AgMgUS$_4$ in Imma, orthorhombic
functional: DFT-r2SCAN
formation energy relative to the convex hull: 5 meV per atom
cohesive energy: 4.42 eV/atom
crystal density: 5.15 g cm⁻³
DFT+SOC formation energy: -1.312 eV/atom

NbNiRhPt in I-4m2
functional: DFT-r2SCAN
elastic stiffness C11: 343 GPa
elastic stiffness C12: 218 GPa
elastic stiffness C13: 204 GPa
elastic stiffness C33: 378 GPa
elastic stiffness C44: 127 GPa
elastic stiffness C66: 174 GPa

Na4TlBr5 in Immm
functional: r2SCAN+rVV10 shifted to the HSE06 gap
direct absorption edge (α = 1 μm⁻¹): 4.03 eV
calculated offset of the absorption onset above the band gap: 0.29 eV
direct absorption edge (α = 10 μm⁻¹): 4.34 eV
α at 589 nm (direct transitions only): 0.00 per μm
η$_{max}$ of an ideal 0.5 μm thick solar cell (direct transitions only): 0.1 %

SrTcH$_9$ in P6$_3$/mmc, hexagonal
functional: r2SCAN with spin–orbit coupling
SOC-induced valence-band spin splitting: 0.00 meV
k-linear spin-splitting coefficient of the valence band: 0.00 eV Å
spin splitting of the conduction band: 0.00 meV
spin-splitting strength α in the conduction band: 0.00 eV Å

CeY$_3$(BO$_3$)$_4$ in R32, rhombohedral
functional: r2SCAN+U
local magnetic moment on Ce: 0.96 μB

CuCd$_2$InS$_4$ in I$\bar{4}$2m, tetragonal
functional: DFT-r2SCAN
energy spacing of the two uppermost valence bands: 0.00 eV

Li$_2$CrVO$_4$ in C2/m, monoclinic
functional: r2SCAN+U
net magnetization: 0.12 μ_B/atom

Sn4AsSe6 in Cc
functional: r2SCAN+rVV10
heat of formation: -0.27 eV/atom